r2SCAN-D4//ωB97X-D3(BJ) gives the gas-phase ion-pair formation e⁻ + Pt(CO)2(NCMe) → Pt(CO)(NCMe)⁻ + CO⁺ + e⁻ (NCMe: acetonitrile) (remark: not checked against measurements) an E_th (thermochemical, 0 K) of 14.04 eV.
scalar-relativistic Hartree-Fock gives a free pair of neutral iodine and tungsten atoms (lowest electronic state found, relative to the separate atoms) (remark: not checked against measurements; lacks spin-orbit coupling, which matters here) an energy relative to the separated atoms at R = 2 Å of 4.392 eV, an energy relative to the separated atoms at R = 2.2 Å of 0.446 eV and an energy relative to the separated atoms at R = 2.4 Å of -1.282 eV.
rev-vdW-DF2//r2SCAN+rVV10 gives the etch step *Ru + *OH + HBr(g) → *Ru-Br + H2O(g) (HBr turning OH into H2O; once the site has reacted with 1 HBr) on Ru(0001), with a quarter layer of O in hcp hollows (2×2) (1.01 nm² cell) (remark: not checked against measurements; a barrierless path may exist; a better way to the gas may need less; a higher saddle may lie on the way; a lower path may exist; other bonds change too; the reference surface relaxed to a lower form; the saddle covers only a later part of the step; the saddle may be that of another motion) an effective barrier including desorption, defined as the largest rise from any state to a later state of 0.29 eV.
r2SCAN+rVV10 predicts that a slab model of the orthorhombic Pca21 Hf0.5Zr0.5O2 (111) surface (free-standing, 8 cation layers) (polar axis c, Hf and Zr in alternate planes, bare) (remark: not checked against measurements) has an average Bader charge per cation in cation layer 1 from the P+ surface of 2.64 e, an average Bader charge per cation in cation layer 2 from the P+ surface of 2.67 e, an average Bader charge per cation in cation layer 3 from the P+ surface of 2.67 e, an average Bader charge per cation in cation layer 4 from the P+ surface of 2.67 e, an average Bader charge per cation in cation layer 5 from the P+ surface of 2.67 e and an average Bader charge per cation in cation layer 6 from the P+ surface of 2.67 e.
DD-PBE0 on HSE06 geometries predicts that the Fe-Ge pair (Fe_{i}–Ge_{Si}) in diamond cubic elemental silicon [Fd-3m] (charge +1, spin 3/2, about Cs symmetry, nucleus: Si with 4 Si at 2.36 to 2.42 Å and 1 Fe at 2.71 Å, 2.71 Å from the atom with the most spin, mean of 2 alike) (remark: the isotropic part lacks core polarization) has an isotropic part of the ²⁹Si hyperfine tensor of -5.85 MHz and an axial component b of the ²⁹Si hyperfine tensor (A∥ = a + 2b) of -1.22 MHz.
rev-vdW-DF2 gives one gallium atom incorporated on the silicon sublattice in the outermost plane of the silicon-terminated (111) face of CoSi2 a Ga height above the topmost atoms of the clean surface of 0.28 Å, an off-center displacement of Ga of 0.28 Å, a Ga–Co NN distance of 2.41 Å, a Ga–Si NN distance of 2.80 Å, a Bader charge on Ga of 0.33 e and a maximum host-atom displacement of 0.03 Å.
transition-state theory on optB88-vdW//r2SCAN+rVV10 predicts that (cyclopentadienyl)tris(dimethylamido)hafnium adsorbed on a full inhibitor layer of C6H6 (bound by C6H6 → C6H5* + ½ H2; 2.7 per nm²), less one molecule per cell, on pristine W(110) (1.48 nm² cell) (remark: not checked against measurements; with estimated vibrations) has an Arrhenius activation energy E_a,des for desorption of the intact molecule, T = 250 °C of 1.79 eV, a log10(k_des/s⁻¹) for molecular desorption at 150 °C of 2.7, a log10(k_des/s⁻¹) for molecular desorption at 250 °C of 6.8 and a log10(k_des/s⁻¹) for molecular desorption at 350 °C of 9.5.
LAK on r2SCAN geometries predicts that an O atom (bonded to 2 Ga and 1 Zn; 3.95 Å from the defect) at an O vacancy holding two H (charge +2; as one H on metal and a hydroxyl; the missing O was bonded to 1 Ga and 3 Zn; nearest metals Ga at 1.8 Å, Zn at 2.1 Å, Zn at 2.3 Å, Zn at 2.8 Å and Zn at 3.3 Å) in amorphous 1:3:6 indium-gallium-zinc oxide (remark: such values missed their lab check; a learned potential made the glass; the structure isn't a minimum in HSE06) has a C_Q(¹⁷O) of 4.64 MHz.
rev-vdW-DF2 predicts that a bilayer of MoSSe (Se-Mo-S from the bottom) on MoSe2 in AbA BaB stacking (sites lettered from the bottom, anions in capitals, strained to a common lattice) (remark: not checked against measurements) has a potential step (top vacuum minus bottom vacuum) of -739.1 mV, a wavenumber of the rigid-layer shear mode of 19.4 cm⁻¹ and a rigid-layer compressional mode frequency of 32.5 cm⁻¹.
PBEsol gives Zn-V co-doped h-BN-like AlN (8.33% Zn, 4.17% V of cation sites), constrained to be planar (stress-free, one quasi-random Al42Zn4V2N48 cell) (remark: not checked against measurements) a ΔE relative to wurtzite of 180.6 meV per formula unit.
transition-state theory on r2SCAN-D4//PBE0-D3(BJ) predicts that the gas-phase reaction Zr(NMe2)3(OEt) → Zr(NMe2)3(OH) + C2H4 (remark: not checked against measurements) has a log10 of the HPL rate constant k∞ in s⁻¹ at 200 °C of -15.9, a log10 of the HPL rate constant k∞ in s⁻¹ at 300 °C of -10.8 and a log10 of the HPL rate constant k∞ in s⁻¹ at 400 °C of -7.1.
r2SCAN + T-matrix and Boltzmann transport predicts that Al on the C site (Al_{C}) in 3C-carborundum (charge +3, 2 unpaired electrons, Al relaxed off the site, like an interstitial beside a vacancy, no free-carrier scattering, 1e20 defects/cm³) (remark: this method missed its lab check on dopants that give free carriers; the defect's scattering is probably a little low; leaves out scattering by the defect's spin or reorientation; may not be converged in the phonon mesh) has a κ_ph at 300 K for a 20 nm phonon-boundary scattering length of 25.0 W/(m K), a κ_ph at 300 K for a 100 nm phonon-boundary scattering length of 47.0 W/(m K) and a κ_ph at 300 K for a 1000 nm phonon-boundary scattering length of 73.4 W/(m K).
r²SCAN gives an In atom (bonded to 6 O; 3.12 Å from the defect) at interstitial H (charge +1; as a hydroxyl; nearest metals In at 2.3 Å, Zn at 2.5 Å, In at 2.6 Å, Zn at 3.0 Å and In at 3.1 Å) in amorphous 2:1:3 indium-gallium-zinc oxide (remark: such values missed their lab check, which had only other elements; a learned potential made the glass) a ¹¹⁵In C_Q of -188 MHz and a quadrupolar asymmetry parameter η_Q of 0.55.
PBEsol predicts that iron-doped Hf0.5Zr0.5O2 in the polar Pca2_1 phase, Fe on 12.5% of cation sites with compensating V_O on 3.12% of O sites (stress-free, one quasi-random Hf14Zr14Fe4O62 cell, single domain, axis 1 the long one and 3 along the polarization as counted from fluorite) (remark: not checked against measurements) has an elastic stiffness constant C11 of 297 GPa, an elastic stiffness constant C22 of 338 GPa, an elastic stiffness constant C33 of 340 GPa, an elastic stiffness constant C23 of 116 GPa, an elastic stiffness constant C13 of 88 GPa and an elastic stiffness constant C12 of 116 GPa.
scalar-relativistic Hartree-Fock gives a free pair of neutral nitrogen and technetium atoms (lowest electronic state found, head-on collision, by centre-of-mass energy) (remark: not checked against measurements) a classical turning point at 3 eV of 1.359 Å, a classical turning point at 10 eV of 1.188 Å, a classical turning point at 30 eV of 1.017 Å, a classical turning point at 100 eV of 0.817 Å, a classical turning point at 300 eV of 0.630 Å and a classical turning point at 1000 eV of 0.422 Å.
ωB97M-V/SMD//B3LYP-D4 predicts that aqueous H2O2 oxidation of the Si-Ge bond in a Si(OSiH3)3-GeH3 cluster representing SiGe with a native oxide layer (3 further explicit waters, etchant at 1 mol/L, multistep oxidation) (remark: this method missed its lab check) has a reactant complex (RC) electronic energy relative to infinitely separated reactants of -32.4 kJ mol⁻¹, an electronic energy change from the isolated reactants to the first TS (silicon–oxygen bond formation and 4 hydrogen transfers) of 31.8 kJ mol⁻¹, an electronic energy of the adduct intermediate relative to the separated reactants of 29.9 kJ mol⁻¹, an electronic energy of the second transition state relative to the separated reactants (Ge-O forms, Si-Ge breaks, O-O breaks and 2 H transfers) of 49.9 kJ/mol and an electronic energy of the product complex relative to the isolated reactants of -511.9 kJ mol⁻¹.
B2GP-PLYP-D3(BJ)//ωB97X-D3(BJ) gives the gas-phase dissociative electron attachment e⁻ + Al(NEtMe)3 → Al(NEtMe)2⁻ + NEtMe (remark: not checked against measurements) an E_th (thermochemical, 0 K) of 2.83 eV.
CCSD(T)//ωB97X-D3(BJ) gives the gas-phase dissociative electron attachment e⁻ + SeH(CF3) → Se(CF3)⁻ + H (remark: not checked against measurements) an E_th (thermochemical, 0 K) of 0.34 eV.
LAK on r2SCAN geometries gives a Zn atom (neighbours O at 1.91, 1.96 and 1.99 Å; nearest metal Zn at 2.83 Å; 1.89 Å from the defect) at an O vacancy (charge +1; the missing O was bonded to 1 Ga and 2 Zn; nearest metals Ga at 1.7 Å, Zn at 1.9 Å, Zn at 2.3 Å, Zn at 3.3 Å and Zn at 3.6 Å) in amorphous gallium-zinc oxide (1:5 Ga:Zn) (remark: a learned potential made the glass; the structure isn't a minimum in HSE06; this form is never the stable one in HSE06) a site-projected s spin magnetisation (PAW sphere) of 0.011 electrons, an atomic p spin population (PAW sphere) of 0.023 electrons and a spin-up minus spin-down d occupation in the atom's PAW sphere of 0.014 electrons.
PBEsol with spin–orbit coupling + Landauer transport predicts that the C11b WSi2(110)/F/C11b WSi2(110) junction with 7.1 F atoms/nm² (listed from the bottom up, close-packed rows parallel) (remark: the same calculation in r2SCAN missed its lab check on sharp joins of pure metals; an idealized interface; sensitive to the cell, as the crystal has few channels; a lower structure may exist) has a specific resistance (resistance × area) of 11.5 fΩ m², a mean probability of electron backscattering at the interface of 60.5 % and a G/A (Landauer) of 0.05257 ×10¹⁵ S/m².
r2SCAN ΔSCF on r2SCAN+rVV10 geometries predicts that a C atom (in C2H5; bonded to 2 H and C, and to Ga of the surface) of reacted GaEt3 (split into C4H10Ga (on O) and C2H5 (on Ga)) on clean amorphous InGaZnO4 surface (coverage 0.86 per nm²) (remark: its lab check passed, but had no case like this; one small patch, and a learned potential made the glass; other products may be lower) has a C 1s core-electron binding energy (CEBE) from the adsorbate-free substrate's vacuum level on a scale anchored to one measured line of 289.42 eV.
r2SCAN + a Boltzmann size-effect model gives face-centered cubic gold ((111) top surface, current in that plane and perpendicular to [10-1], single crystal with fully diffuse surfaces) a ρ_film (5 nm, 295 K) of 8.15 μΩ-cm, a ρ_film (10 nm, 295 K) of 5.76 μΩ-cm and a ρ_film (20 nm, 295 K) of 4.42 μΩ-cm.
r²SCAN gives the asymmetric 44.4° grain boundary (1 -11 5)/(-1 -1 1) (Σ21) in CsCl-type NiAl (remark: not checked against measurements) an E_GB of 1.31 J/m².
r2SCAN+rVV10 gives HfCp2Me2 adsorbed on dried amorphous SiO2, with strained, exposed Si and 1.4 free OH per nm² (coverage 0.69 per nm², intact) (remark: one small patch, and a learned potential made the glass; the surface is metastable, as it has a lower form; at best metastable, as a reacted form is lower in r2SCAN+rVV10) a surface distortion energy of 1.55 eV, a distortion energy of the adsorbate, E_dist,ads of 1.57 eV, an E_int between the deformed adsorbate and surface of -4.41 eV and a ΔE_c,nl on adsorption (nonlocal dispersion term) of -0.48 eV.